Simulation summary

[vdW-DF-cx] Ca₂Cu₃ in No. 164, (112̄0) surface, 8.2 Å thick: work function = 2.73 eV